In at the coincidence interface of Mo(001) with TiN(001), one solute atom per 0.79 nm², matched at 8:9 surface cells, rotated by 45°, TiN strained by -0.7% and -0.7% | RPBE (remark: the same calculation in r2SCAN missed its lab check; an idealized interface, with no sites tried inside the TiN) | Rice-Wang change in the work of separation per solute atom (negative if embrittling) (solute on the Mo fracture surface) -1.40 eV
a-In–Ga–Zn–O with cation ratio In:Ga:Zn = 2:3:1, O atom (bonded to 1 In and 2 Ga; 2.82 Å from the defect) at an O vacancy (charge +2; the missing O was bonded to 1 In and 2 Ga; nearest metals In at 2.1 Å, Ga at 2.3 Å, Ga at 2.5 Å, Ga at 2.6 Å and Ga at 3.5 Å) | LAK on r2SCAN geometries (remark: such values missed their lab check; a learned potential made the glass; the sign means little, as η is near 1) | quadrupole coupling C_Q of ¹⁷O 5.21 MHz
a-In–Ga–Zn–O with cation ratio In:Ga:Zn = 4:2:3, O atom (bonded to 2 In and 2 Ga; 3.70 Å from the defect) at an O vacancy holding one H (charge +1; as H on metal; the missing O was bonded to 3 In and 1 Zn; nearest metals In at 2.1 Å, In at 2.3 Å, Zn at 2.3 Å, In at 2.4 Å and Zn at 3.2 Å) | HSE06 on r2SCAN geometries (remark: such values missed their lab check; a learned potential made the glass) | quadrupole coupling C_Q of ¹⁷O 3.39 MHz
bare (001) surface of C54-TiSi2, surface Ti atom (bonded to 7 Si, and to N of the adsorbate; 0.2 Å above the adsorbate-free surface's top heavy atom; one of 2 alike) beside reacted Sn(NMe2)4 (split into C2H6NSn (on Si and Ti), 2 × C2H6N (on Ti) and C2H6N (on Si)), 0.64 nm⁻² coverage | PBEsol ΔSCF on r2SCAN+rVV10 geometries (remark: its lab check passed, but had no case like this; the thin slab distorts; the surface is metastable, as it has a lower form; its calibration, in a metal, may not carry over; other products may be lower) | core-level Ti 2p3/2 binding energy (from the Fermi level, calibrated to one measured line) 454.11 eV